A two-dimensional crystal of ordered W<sub>0.5</sub>Mo<sub>0.5</sub>S<sub>2</sub> was studied in DFT-PBE (remark: without LO-TO splitting), where its highest-frequency Γ mode without LO–TO splitting equals 447 cm-1.
Ba2 Co2 F2 O1 S2 (I4/mmm) was studied in PET-OMat-S (machine-learned potential), where its minimum optical phonon frequency ω<sub>min</sub> at the Γ point (imaginary modes negative) equals 71.84 cm-1.
Within PBE+D3(BJ), Ca1 Cl4 Mg1 (C2/m) (uniaxial strain ε = -1% along [010]) is found to have a minimum optical phonon frequency ω<sub>min</sub> at the Γ point (imaginary modes negative) of 81.03 cm-1.
Ga1 In3 S2 Se2 (P3m1) ((0001)-plane biaxial strain: -2%) was studied in PBE+D3(BJ) (remark: without LO-TO splitting), where its highest-frequency Γ mode without LO–TO splitting equals 297 cm-1.
Within GLLB-SC, W2SSeTe2 (P3m1) (-1.5% biaxial strain in the (0001) plane) is found to have a calculated E<sub>g</sub> (direct) of 1.490 eV.
delta-WN (P-6m2) was studied in DFT-PBEsol (remark: without LO-TO splitting), where its highest-frequency Γ mode without LO–TO splitting equals 483 cm-1.
Within DFT-PBE, InGaZnO4 (R3m) (-1% biaxial strain in the (0001) plane) is found to have an ε<sub>zz</sub> (z normal to the (0001) plane) of 0.929 %.
CoAg2Cu5 (P3m1) (-0.75% uniaxial strain along [1-100]) was studied in WC, where its electronic density of states near the Fermi level (within about 0.2 eV) equals 0.486 states/eV per atom, its spin polarization ratio near the Fermi energy equals -38.06 %, its highest spin moment of any atom equals 1.667 Bohr magnetons, its energy relative to the unstrained structure equals 0.325 meV per atom and its longitudinal stress in uniaxial tension (+) or compression (−) equals -1.185 GPa.
Within DFT (LDA), Cl8 Hf1 Sn1 (P2) is found to have an electron band mass of 2.08 mₑ.
Within DFT (LDA), CdZnSe2 (P3m1) is found to have a volume per atom of 24.6 Å^3/atom.
Within r²SCAN+D3(BJ)-ATM+SOC, a two-dimensional crystal of Re1 S2 Se2 W1 (remark: doubtful: it includes the strain energy of another functional's geometry) is found to have a formation energy per atom of -0.46 eV atom⁻¹.
Ag1 Ti3 (Pm-3m) ((001)-plane biaxial strain: -2%) was studied in DFT-PBEsol, where its electronic density of states near the Fermi level (within about 0.2 eV) equals 1.835 states/eV per atom and its ⟨v<sub>F</sub>⟩ equals 1.590 10⁵ m/s.
Within rev-vdW-DF2, Se5 Ta2 Te3 W2 (P3m1) (+4.5% (0001) biaxial strain, out-of-plane dimension fixed) is found to have a calculated energy band gap of 0.00 eV.
EuPt2S3 (P41212) was studied in PBE+U, where its lattice parameter a equals 6.821 Å and its unit-cell parameter c equals 12.11 Å.
Cd1 Ga2 Sb4 Sn1 (Cm) was studied in DFT-PBE (remark: doubtful: it includes the strain energy of another functional's geometry), where its formation energy per atom equals -0.06 eV atom⁻¹.
Within PBE+D3(BJ), Sb2 Se2 Te1 (R-3m) ((0001)-plane biaxial strain: +2%) is found to have an energy relative to the unstrained structure of 5.383 meV per atom and a mean in-plane stress σ<sub>∥</sub> (positive = tensile) of 1.531 GPa.